Computed values

Within PET-OMat-S (machine-learned potential), InNiGaF₆ in P312 (remark: without LO-TO splitting) is found to have a top optical phonon of 474 cm⁻¹.